{"compound": "amorphous In-Zn mixed oxide with a molar In-to-Zn ratio of 5:1", "system": "O atom (bonded to 4 In; 3.05 Å from the defect) at an O vacancy (charge 0; the missing O was bonded to 3 In; nearest metals In at 1.6 Å, In at 1.7 Å, In at 2.0 Å and In at 3.8 Å)", "method": "r2SCAN", "remark": "such values missed their lab check; a learned potential made the glass", "¹⁷O quadrupole coupling constant (C_Q) [MHz]": -1.70, "asymmetry parameter η of the electric field gradient tensor": 0.87}
{"compound": "amorphous In-Ga mixed oxide with a molar In-to-Ga ratio of 1:2", "system": "O atom (bonded to 2 In and 1 Ga at 1.76 to 2.15 Å), defect-free quenched configuration #4", "method": "HSE06 on r2SCAN geometries", "remark": "such values missed their lab check; a learned potential made the glass", "¹⁷O quadrupole coupling constant (C_Q) [MHz]": 5.13}
{"compound": "amorphous In-Zn mixed oxide with a molar In-to-Zn ratio of 1:5", "system": "O atom (bonded to 4 Zn; 3.65 Å from the defect) at an O vacancy (charge +2; the missing O was bonded to 4 Zn; nearest metals Zn at 1.7 Å, Zn at 2.4 Å, Zn at 2.7 Å, Zn at 2.9 Å and In at 3.1 Å)", "method": "HSE06 on r2SCAN geometries", "remark": "such values missed their lab check; a learned potential made the glass; includes a lasting rearrangement of the glass; the sign means little, as η is near 1", "¹⁷O quadrupole coupling constant (C_Q) [MHz]": 1.65}
{"compound": "amorphous In-Ga mixed oxide with a molar In-to-Ga ratio of 1:5", "system": "O atom (bonded to 1 In and 2 Ga; 3.19 Å from the defect) at an O vacancy holding one H (charge -1; as H on metal; the missing O was bonded to 3 Ga; nearest metals Ga at 1.6 Å, Ga at 1.8 Å, Ga at 2.5 Å, Ga at 3.4 Å and Ga at 3.6 Å)", "method": "LAK on r2SCAN geometries", "remark": "such values missed their lab check; a learned potential made the glass; metals trap two of the electrons, and in HSE06 such forms are almost never as stable as charge +1", "¹⁷O quadrupole coupling constant (C_Q) [MHz]": 7.22}
{"compound": "amorphous In-Ga mixed oxide with a molar In-to-Ga ratio of 2:1", "system": "O atom (bonded to 1 In and 2 Ga at 1.85 to 2.09 Å), defect-free quenched configuration #3", "method": "HSE06 on r2SCAN geometries", "remark": "such values missed their lab check; a learned potential made the glass", "¹⁷O quadrupole coupling constant (C_Q) [MHz]": 6.30}
{"compound": "Ga₂O₃ in the amorphous state", "system": "O atom (bonded to 3 Ga; 2.56 Å from the defect) at an O vacancy holding one H (charge +1; as H on metal; the missing O was bonded to 3 Ga; nearest metals Ga at 1.9 Å, Ga at 2.0 Å, Ga at 2.4 Å, Ga at 2.8 Å and Ga at 3.6 Å)", "method": "HSE06 on r2SCAN geometries", "remark": "such values missed their lab check; a learned potential made the glass", "¹⁷O quadrupole coupling constant (C_Q) [MHz]": 6.64}
{"compound": "amorphous In-Ga-Zn oxide (In:Ga:Zn = 3:2:1)", "system": "O atom (bonded to 2 In and 2 Zn; 3.81 Å from the defect) at an O vacancy holding one H (charge +1; as H on metal; the missing O was bonded to 2 In, 1 Ga and 1 Zn; nearest metals In at 2.0 Å, In at 2.1 Å, Ga at 2.7 Å, Zn at 2.9 Å and Zn at 3.0 Å)", "method": "LAK on r2SCAN geometries", "remark": "such values missed their lab check; a learned potential made the glass", "¹⁷O quadrupole coupling constant (C_Q) [MHz]": 2.15}
{"compound": "amorphous In-Ga-Zn oxide (In:Ga:Zn = 3:1:2)", "system": "O atom (bonded to 4 In; 3.52 Å from the defect) at interstitial H (charge +1; as a hydroxyl; nearest metals Zn at 2.4 Å, In at 2.5 Å, Zn at 2.7 Å, In at 2.8 Å and Ga at 2.8 Å)", "method": "HSE06 on r2SCAN geometries", "remark": "such values missed their lab check; a learned potential made the glass", "¹⁷O quadrupole coupling constant (C_Q) [MHz]": 3.13}
{"compound": "amorphous indium gallium zinc oxide with an atomic ratio of In:Ga:Zn = 1:4:1", "system": "O atom (bonded to 3 Ga at 1.84 to 1.89 Å), defect-free quenched configuration #6", "method": "r2SCAN", "remark": "such values missed their lab check; a learned potential made the glass", "¹⁷O quadrupole coupling constant (C_Q) [MHz]": 5.82, "asymmetry parameter η of the electric field gradient tensor": 0.20}
{"compound": "amorphous Ga-Zn mixed oxide with a molar Ga-to-Zn ratio of 1:2", "system": "O atom (bonded to 3 Ga; 2.93 Å from the defect) at an O vacancy holding one H (charge +1; as H on metal; the missing O was bonded to 2 Ga and 1 Zn; nearest metals Zn at 1.9 Å, Ga at 2.0 Å, Ga at 2.4 Å, Zn at 3.2 Å and Ga at 3.3 Å)", "method": "r2SCAN", "remark": "such values missed their lab check; a learned potential made the glass", "¹⁷O quadrupole coupling constant (C_Q) [MHz]": 4.88, "asymmetry parameter η of the electric field gradient tensor": 0.35}
{"compound": "amorphous In-Zn mixed oxide with a molar In-to-Zn ratio of 1:3", "system": "O atom (bonded to 4 Zn; 3.73 Å from the defect) at interstitial H (charge +1; as a hydroxyl; nearest metals Zn at 2.3 Å, Zn at 2.5 Å, In at 2.8 Å, In at 2.8 Å and In at 3.0 Å)", "method": "LAK on r2SCAN geometries", "remark": "such values missed their lab check; a learned potential made the glass; includes a lasting rearrangement of the glass", "¹⁷O quadrupole coupling constant (C_Q) [MHz]": 1.58}
{"compound": "amorphous Ga-Zn mixed oxide with a molar Ga-to-Zn ratio of 2:1", "system": "O atom (bonded to 2 Ga and 1 Zn at 1.85 to 1.99 Å), defect-free quenched configuration #5", "method": "HSE06 on r2SCAN geometries", "remark": "such values missed their lab check; a learned potential made the glass", "¹⁷O quadrupole coupling constant (C_Q) [MHz]": 5.97}
{"compound": "amorphous Ga-Zn mixed oxide with a molar Ga-to-Zn ratio of 1:5", "system": "O atom (bonded to 4 Zn; 3.00 Å from the defect) at an O vacancy (charge 0; the missing O was bonded to 4 Zn; nearest metals Zn at 1.5 Å, Zn at 1.8 Å, Zn at 1.9 Å, Zn at 2.5 Å and Zn at 3.3 Å)", "method": "LAK on r2SCAN geometries", "remark": "such values missed their lab check; a learned potential made the glass", "¹⁷O quadrupole coupling constant (C_Q) [MHz]": -1.98}
{"compound": "amorphous Ga-Zn mixed oxide with a molar Ga-to-Zn ratio of 1:1", "system": "O atom (bonded to 1 Ga and 2 Zn; 3.42 Å from the defect) at an O vacancy holding one H (charge +1; as H on metal; the missing O was bonded to 1 Ga and 3 Zn; nearest metals Ga at 1.9 Å, Zn at 2.1 Å, Zn at 2.7 Å, Ga at 2.8 Å and Zn at 3.1 Å)", "method": "r2SCAN", "remark": "such values missed their lab check; a learned potential made the glass", "¹⁷O quadrupole coupling constant (C_Q) [MHz]": 4.85, "asymmetry parameter η of the electric field gradient tensor": 0.24}
{"compound": "amorphous indium gallium zinc oxide with an atomic ratio of In:Ga:Zn = 2:3:1", "system": "O atom (bonded to 2 Ga and 1 Zn at 1.80 to 2.14 Å), defect-free quenched configuration #7", "method": "HSE06 on r2SCAN geometries", "remark": "such values missed their lab check; a learned potential made the glass", "¹⁷O quadrupole coupling constant (C_Q) [MHz]": -3.78}
{"compound": "amorphous In-Ga mixed oxide with a molar In-to-Ga ratio of 3:1", "system": "O atom (bonded to 3 In; 2.53 Å from the defect) at an O vacancy holding one H (charge +1; as H on metal; the missing O was bonded to 3 In and 1 Ga; nearest metals In at 2.1 Å, Ga at 2.2 Å, In at 2.2 Å, In at 2.5 Å and In at 3.4 Å)", "method": "r2SCAN", "remark": "such values missed their lab check; a learned potential made the glass", "¹⁷O quadrupole coupling constant (C_Q) [MHz]": 5.80, "asymmetry parameter η of the electric field gradient tensor": 0.38}